Computed values

1. monoclinic Ni3ZnB2 in C2/m, (11-2) slab, without spin polarization: r2SCAN specific surface energy 1.97 J/m2
2. BaInAs in P4/nmm, (111) surface: r2SCAN+rVV10 specific surface energy 0.52 J/m2